Calculated properties

Calculations on the Ni(Sn) defect in cassiterite (SnO2) (overall spin moment 0 μB when the defect charge is 0, 1 μB when it is -1, metastable arrangement when it is -1) with DD-r2SCAN (remark: a lower electronic state was found) yield an ε(0/-) − E_v of 1.52 eV and an E_c − ε(0/-) of 2.47 eV. Calculations on an extra Mg atom in borophosphosilicate glass with 3 B and 2 P per 14 Si (ensemble mean over amorphous models, lowest-energy site in each) with r2SCAN+rVV10 on r2SCAN geometries (remark: not checked against measurements; the glass is a bond-switching model) yield an ε(2+/0) − E_v of 2.66 eV. Calculations on the Ta(i) defect in bixbyite Sc2O3 with HSE (remark: a lower state may be missing; spin-orbit coupling matters here, and is left out; less sure for a partly filled d or f shell; a charge may not be stable; the host's gap may be too narrow; this method missed its lab check) yield an ε(4+/3+) − E_v of 3.33 eV, an E_c − ε(4+/3+) of 2.39 eV, an ε(3+/2+) − E_v of 3.52 eV and an E_c − ε(3+/2+) of 2.19 eV. With HSE, we obtain for a defect pair of Si-site vanadium and a Si vacancy in 4H-SiC [P63mc, no. 186] (Si(h) and Si(k) sites, total magnetization 2 μ_B (q = -1) and 1 μ_B (q = -2)) (remark: the spin is unsure) an ε(-/2-) − E_v of 2.31 eV and an E_c − ε(-/2-) of 0.83 eV. Calculations on Sc on Ta's site in Ta3N5 [Cmcm] (on the 4c site with 6 N neighbours at a mean 2.08 Å) with r2SCAN with HSE06 band edges (remark: less sure for a partly filled d or f shell) yield an ε(3+/2+) − E_v of 0.72 eV, an E_c − ε(3+/2+) of 1.55 eV, an ε(2+/2-) − E_v of 0.84 eV and an E_c − ε(2+/2-) of 1.43 eV. Calculations on the Na(Ga) defect in GaAlSb2 [P-4m2, no. 115] (chemically ordered alloy) with DD-RSH-CAM (remark: spin-orbit coupling matters here, and is left out; may be too deep) yield an ε(0/-) − E_v of 0.19 eV, an E_c − ε(0/-) of 0.97 eV, an ε(-/2-) − E_v of 0.56 eV and an E_c − ε(-/2-) of 0.60 eV. Calculations on As(Si)-Pt(Si) in Si (lowest formation energy configuration for each q) with r²SCAN yield an ε(+/0) − E_v of 0.42 eV, a pressure coefficient of the (+1/0) charge transition level with respect to the valence band edge of 1 meV/GPa and a pressure derivative of the (+1/0) level depth below the conduction-band minimum of -19 meV/GPa. Calculations on interstitial Pd in HfZrO4 [P21] (an ordered alloy) with DD-RSH-CAM (remark: a lower state may be missing; less sure for a partly filled d or f shell; this method missed its lab check) yield an ε(4+/2+) − E_v of 1.80 eV, an E_c − ε(4+/2+) of 4.92 eV, an ε(2+/+) − E_v of 3.06 eV, an E_c − ε(2+/+) of 3.66 eV, an ε(+/0) − E_v of 3.77 eV and an E_c − ε(+/0) of 2.95 eV. With DD-PBE0 on r2SCAN geometries, we obtain for H-free amorphous silicon oxycarbide (9% C) with one extra Sn atom (ensemble mean over amorphous models, lowest-energy site in each) (remark: not checked against measurements; the glass is a bond-switching model) an ε(2+/0) − E_v of 3.70 eV. Calculations on O(i)-O(i) in InGaZnO4 [P2/m, no. 10] (cation-ordered cell, M = 1 μB at charge +1, M = 0 μB at charge 0) with HSE (remark: one charge is never the lowest (negative U); the pair isn't bound at some charges) yield an ε(+/0) − E_v of 0.74 eV and an E_c − ε(+/0) of 2.28 eV. With r²SCAN, we obtain for the P(Si) defect in Si2N2O [Cmc21, no. 36] (total spin moment of 0 μB in the +1 charge state and 1 μB in the 0 charge state) (remark: one charge is never the lowest (negative U); this method missed its lab check) an ε(+/0) − E_v of 4.61 eV and an E_c − ε(+/0) of 1.02 eV. Calculations on Bi on Te's site in Mg3CdTe4 [P-43m] (an ordered alloy) with r2SCAN+rVV10 with HSE06 band edges (remark: spin-orbit coupling matters here, and is left out; the host's gap may be too narrow; this method missed its lab check) yield an ε(+/0) − E_v of 0.59 eV, an E_c − ε(+/0) of 2.16 eV, an ε(0/-) − E_v of 1.21 eV and an E_c − ε(0/-) of 1.55 eV. With r2SCAN with HSE06 band edges, we obtain for the Fe(i) defect in polar orthorhombic ZrO2 (remark: a lower state may be missing; less sure for a partly filled d or f shell; an unsure finite-size correction; the carriers may be the host's own; a charge may not be stable; the host's gap may be too narrow) an ε(5+/4+) − E_v of 0.49 eV and an E_c − ε(5+/4+) of 5.00 eV. Calculations on Ge on C's site next to interstitial H in C [Fd-3m] (net spin 0 μB at charge +1 and 1 μB at charge 0) with HISS (remark: it has rearranged away from the named sites; the pair isn't bound at some charges; this method missed its lab check) yield an ε(+/0) − E_v of 1.68 eV and an E_c − ε(+/0) of 4.34 eV. With r²SCAN, we obtain for Ca on Ga's site next to Li on Ga's site in beta-Ga2O3 [C2/m] (in its lowest form at each charge) (remark: not checked against measurements) an ε(-/2-) − E_v of 1.13 eV, a pressure coefficient of the (-1/-2) charge transition level with respect to the valence band edge of 11 meV/GPa and a pressure derivative of the (-1/-2) level depth below the conduction-band minimum of 34 meV/GPa. With r2SCAN+rVV10 with HSE06 band edges, we obtain for Li on As's site in alpha-As2Te3 [C2/m] (on the 4i site with 3 Te neighbours at a mean 2.67 Å) (remark: spin-orbit coupling matters here, and is left out; this method missed its lab check) an ε(0/2-) − E_v of 0.14 eV and an E_c − ε(0/2-) of 0.62 eV. With r²SCAN, we obtain for the Zr(Hf) defect in HfO2 [Pca21, no. 29] (total spin moment of 0 μB in the 0 charge state and 1 μB in the -1 charge state) (remark: the host itself traps this carrier about as well; this method missed its lab check) an ε(0/-) − E_v of 4.81 eV and an E_c − ε(0/-) of 0.13 eV. Calculations on La on Mo's site in free-standing monolayer 2H-MoSe2 with rev-vdW-DF2 (remark: such values missed their lab check) yield an ε(+/0) − E_v of -0.19 eV, an E_c − ε(+/0) of 1.69 eV, a (+1/0) charge transition level relative to the vacuum level of -5.73 eV, an ε(0/-) − E_v of 0.66 eV, an E_c − ε(0/-) of 0.84 eV and a (0/-1) charge transition level relative to the vacuum level of -4.88 eV. Calculations on the Si(Al) defect in sapphire (Al2O3) (overall spin moment 1 μB when the defect charge is 0, 0 μB when it is -1, metastable arrangement when it is -1) with r²SCAN (remark: one charge is never the lowest (negative U); this method missed its lab check) yield an ε(0/-) − E_v of 6.23 eV and an E_c − ε(0/-) of 0.92 eV. With HSE, we obtain for Mg(Si)-V(O) in alpha-quartz SiO2 [P3221, no. 154] (overall spin moment 1 μB when the defect charge is -1, 0 μB when it is -2, metastable arrangement when it is -2) an ε(-/2-) − E_v of 5.29 eV and an E_c − ε(-/2-) of 2.53 eV. Calculations on an extra Ge atom in porous OSG (SiCOH) with CH3:Si = 2:3 (ensemble mean over amorphous models, lowest-energy site in each) with DD-PBE0 on r2SCAN geometries (remark: not checked against measurements; the glass is a bond-switching model) yield an ε(2+/+) − E_v of 4.22 eV and an ε(+/0) − E_v of 4.36 eV. Calculations on the Cl(N) defect in AlN (total spin moment of 0 μB in the 0 charge state and 1 μB in the -1 charge state) with DD-r2SCAN yield an ε(0/-) − E_v of 5.84 eV and an E_c − ε(0/-) of 0.81 eV. With DD-r2SCAN, we obtain for Cr on Ti's site in anatase TiO2 [I41/amd] (net spin 1 μB at charge +1 and 2 μB at charge 0) an ε(+/0) − E_v of 1.28 eV and an E_c − ε(+/0) of 2.69 eV. With G0W0@r2SCAN + r2SCAN relaxation energies, we obtain for the Li(C) defect in Si2CN4 [Aea2, no. 41] (remark: the host's gap may be too narrow; not converged with the cell's size; not checked against measurements) an ε(2+/+) − E_v of 2.71 eV and an ε(+/0) − E_v of 3.60 eV.